r²SCAN gives MgCd2Ti3Ru3Ir3 (space group Imm2) a mean distance from Cd to its 8 nearest neighbours of 2.721 Å. r²SCAN predicts that Mg2CdTi3Ru3Ir3 (space group Imm2) has a mean distance from Cd to its 8 nearest neighbours of 2.719 Å.